Simulation summary

crystal; symmetry; system; method; remark; result
PbLi8; I4/mmm; -; LDA; -; volume per atom 18.5 Å³/atom
BiInAu2Sn; P3m1; -; GGA-PBEsol; -; DOS near EF (about ±0.2 eV) 0.392 states/eV per atom
Ta2Ba3NaO9; P-3m1; -; LDA; -; DOS near EF (about ±0.4 eV) 0.617 states/eV per atom
MoSeTe; Cm; -0.5% biaxial strain in the (100) plane; rev-vdW-DF2; doubtful; me* 0.53 m0
NbKS3; Amm2; -; RPA@r²SCAN; doubtful: it includes the strain energy of another functional's geometry; formation energy -1.18 eV per atom
Li4Rb3KTe4; I4mm; -0.5% biaxial strain in the (001) plane; r²SCAN; -; volume per atom 31.9 Å³/atom
Hf2SC MAX phase; P63/mmc; -; GGA-PBEsol; -; formation energy -1.47 eV per atom
Rh4MoTi5; P4/mmm; -; MACE-MPA-0 (machine-learned potential); -; formation energy -0.66 eV per atom